Calculated properties

r2SCAN meta-GGA gives Ca10Al6Ge9 (calcium aluminum germanide) (space group R-3m) an average Bader volume per Ca atom of 14.9 Å^3, an average Bader volume per Al atom of 13.2 Å^3 and an average Bader volume per Ge atom of 39.6 Å^3.

r2SCAN meta-GGA gives intermetallic NiPt3Cu2 (space group P4/mmm) an average Bader volume per Ni atom of 9.7 Å^3, an average Bader volume per Pt atom of 16.8 Å^3 and an average Bader volume per Cu atom of 10.2 Å^3.

r2SCAN meta-GGA gives Na3BiSiO4(CO3) (space group P21/m) an average Bader volume per Na atom of 8.8 Å^3, an average Bader volume per Bi atom of 18.3 Å^3, an average Bader volume per Si atom of 2.9 Å^3, an average Bader volume per C atom of 3.7 Å^3 and an average Bader volume per O atom of 17.0 Å^3.

r2SCAN+U gives LiCoBO3 (space group P-1) an average Bader volume per Li atom of 2.9 Å^3, an average Bader volume per Co atom of 10.5 Å^3, an average Bader volume per B atom of 1.5 Å^3 and an average Bader volume per O atom of 14.4 Å^3.

r2SCAN+rVV10 predicts that Ba4AuSe3 (barium gold selenide) (space group Pmmm) has an average Bader volume per Ba atom of 28.8 Å^3, an average Bader volume per Au atom of 44.4 Å^3 and an average Bader volume per Se atom of 43.2 Å^3.

r2SCAN meta-GGA predicts that Rb3AgMo2O8 (rubidium silver molybdenum oxide) (space group P-3m1) has an average Bader volume per Rb atom of 25.1 Å^3, an average Bader volume per Ag atom of 18.8 Å^3, an average Bader volume per Mo atom of 11.1 Å^3 and an average Bader volume per O atom of 17.7 Å^3.

r2SCAN meta-GGA gives Mg15Si (magnesium silicide) (space group P-6m2) an average Bader volume per Mg atom of 13.9 Å^3 and an average Bader volume per Si atom of 46.4 Å^3.

r2SCAN+rVV10 predicts that C26H18N6PtS4 (space group P-1) has an average Bader volume per Pt atom of 22.9 Å^3, an average Bader volume per C atom of 10.2 Å^3, an average Bader volume per N atom of 18.2 Å^3, an average Bader volume per H atom of 6.0 Å^3 and an average Bader volume per S atom of 27.2 Å^3.

r2SCAN+rVV10 predicts that C10H8FNO4 (space group P-1) has an average Bader volume per C atom of 9.1 Å^3, an average Bader volume per H atom of 5.8 Å^3, an average Bader volume per O atom of 14.9 Å^3, an average Bader volume per N atom of 6.9 Å^3 and an average Bader volume per F atom of 15.4 Å^3.

r2SCAN meta-GGA gives intermetallic La3PdAg (space group C2/m) an average Bader volume per La atom of 29.5 Å^3, an average Bader volume per Pd atom of 30.2 Å^3 and an average Bader volume per Ag atom of 32.4 Å^3.

r2SCAN meta-GGA predicts that intermetallic PuAl4 (space group Imma) has an average Bader volume per Pu atom of 22.5 Å^3 and an average Bader volume per Al atom of 17.9 Å^3.

r2SCAN meta-GGA predicts that MnRhPt14 (space group Amm2) has an average Bader volume per Mn atom of 9.6 Å^3, an average Bader volume per Rh atom of 14.0 Å^3 and an average Bader volume per Pt atom of 15.7 Å^3.

r2SCAN+rVV10 gives C19H14N2O2 (space group P-1) an average Bader volume per C atom of 10.2 Å^3, an average Bader volume per H atom of 6.4 Å^3, an average Bader volume per O atom of 18.3 Å^3 and an average Bader volume per N atom of 13.3 Å^3.

r2SCAN+rVV10 predicts that La2SeS (space group Pmmn) has an average Bader volume per La atom of 23.0 Å^3, an average Bader volume per Se atom of 32.1 Å^3 and an average Bader volume per S atom of 28.5 Å^3.

r2SCAN meta-GGA gives intermetallic FeNi2Pt6 (space group P42/mnm) an average Bader volume per Fe atom of 9.2 Å^3, an average Bader volume per Ni atom of 10.0 Å^3 and an average Bader volume per Pt atom of 16.2 Å^3.

r2SCAN meta-GGA predicts that Mg3Rh4Si (magnesium rhodium silicide) (space group R-3m) has an average Bader volume per Mg atom of 4.9 Å^3, an average Bader volume per Rh atom of 21.2 Å^3 and an average Bader volume per Si atom of 11.8 Å^3.

r2SCAN meta-GGA gives Sr2GeAsN (space group P21/m) an average Bader volume per Sr atom of 19.7 Å^3, an average Bader volume per Ge atom of 20.5 Å^3, an average Bader volume per As atom of 38.1 Å^3 and an average Bader volume per N atom of 20.0 Å^3.

r2SCAN meta-GGA predicts that YCuZnAs2 (yttrium copper zinc arsenide) (space group P3m1) has an average Bader volume per Y atom of 15.3 Å^3, an average Bader volume per Cu atom of 14.8 Å^3, an average Bader volume per Zn atom of 14.2 Å^3 and an average Bader volume per As atom of 26.5 Å^3.

r2SCAN+U gives Ac2NiCoO6 (actinium nickel cobalt oxide) (space group R-3) an average Bader volume per Ni atom of 7.7 Å^3, an average Bader volume per Co atom of 6.7 Å^3, an average Bader volume per Ac atom of 19.3 Å^3 and an average Bader volume per O atom of 11.1 Å^3.

r2SCAN meta-GGA gives intermetallic LaPdAu4 (space group F-43m) an average Bader volume per La atom of 20.0 Å^3, an average Bader volume per Pd atom of 21.1 Å^3 and an average Bader volume per Au atom of 19.7 Å^3.

r2SCAN meta-GGA gives intermetallic Y2Au2Sn3 (space group Cmcm) an average Bader volume per Y atom of 16.8 Å^3, an average Bader volume per Au atom of 23.5 Å^3 and an average Bader volume per Sn atom of 28.4 Å^3.

r2SCAN+U+rVV10 predicts that (NH4)2CrCl5·H2O (space group Pnma) has an average Bader volume per N atom of 14.6 Å^3, an average Bader volume per H atom of 2.6 Å^3, an average Bader volume per Cr atom of 8.9 Å^3, an average Bader volume per O atom of 16.2 Å^3 and an average Bader volume per Cl atom of 29.1 Å^3.

r2SCAN meta-GGA gives Ca2Cu2SbP (space group P-6m2) an average Bader volume per Ca atom of 13.9 Å^3, an average Bader volume per Cu atom of 17.9 Å^3, an average Bader volume per Sb atom of 33.4 Å^3 and an average Bader volume per P atom of 28.8 Å^3.

r2SCAN meta-GGA gives Li2ZnSnS4 (lithium zinc tin sulfide) (space group Pc) an average Bader volume per Li atom of 3.7 Å^3, an average Bader volume per Zn atom of 13.4 Å^3, an average Bader volume per Sn atom of 18.3 Å^3 and an average Bader volume per S atom of 33.1 Å^3.

r2SCAN meta-GGA gives V2Ir2GeSi (space group Pm) an average Bader volume per V atom of 10.1 Å^3, an average Bader volume per Ir atom of 23.0 Å^3, an average Bader volume per Ge atom of 15.9 Å^3 and an average Bader volume per Si atom of 13.3 Å^3.

r2SCAN+rVV10 gives K2SBr6 (space group Fm-3m) an average Bader volume per K atom of 22.2 Å^3, an average Bader volume per S atom of 13.7 Å^3 and an average Bader volume per Br atom of 34.4 Å^3.

r2SCAN+rVV10 predicts that C26H26S2 (space group P-1) has an average Bader volume per C atom of 9.6 Å^3, an average Bader volume per H atom of 7.0 Å^3 and an average Bader volume per S atom of 25.8 Å^3.

r2SCAN meta-GGA gives intermetallic Ag2AuSn2 (space group P-1) an average Bader volume per Ag atom of 19.5 Å^3, an average Bader volume per Au atom of 23.9 Å^3 and an average Bader volume per Sn atom of 23.8 Å^3.

r2SCAN meta-GGA predicts that intermetallic Y2Pd2In (space group C2/c) has an average Bader volume per Y atom of 16.6 Å^3, an average Bader volume per Pd atom of 25.2 Å^3 and an average Bader volume per In atom of 26.5 Å^3.

r2SCAN meta-GGA predicts that Ba8Bi4Zr3O24 (barium bismuth zirconium oxide) (space group I4/mmm) has an average Bader volume per Ba atom of 23.1 Å^3, an average Bader volume per Bi atom of 12.1 Å^3, an average Bader volume per Zr atom of 9.9 Å^3 and an average Bader volume per O atom of 14.3 Å^3.

r2SCAN meta-GGA predicts that intermetallic SrCaZnSn (space group F-43m) has an average Bader volume per Sr atom of 20.6 Å^3, an average Bader volume per Ca atom of 16.2 Å^3, an average Bader volume per Zn atom of 31.6 Å^3 and an average Bader volume per Sn atom of 48.0 Å^3.

r2SCAN meta-GGA gives CeTm3S6 (space group P21/m) an average Bader volume per Ce atom of 19.7 Å^3, an average Bader volume per Tm atom of 14.4 Å^3 and an average Bader volume per S atom of 27.8 Å^3.